First-principles data

## Ni26Rh2Pt49Cd [P3]
r²SCAN results
volume: 14.1 Å³/atom

## Mg26 S27 Zn1 [F-43m]
r²SCAN results
volume: 22.6 Å³/atom

## Cd5 Cl1 H1 S5 [Pm]
HSE06+D3 results
volume: 23.6 Å³/atom

## Be1 N2 Sn1 [Pna21]
r²SCAN results
volume: 10.9 Å³/atom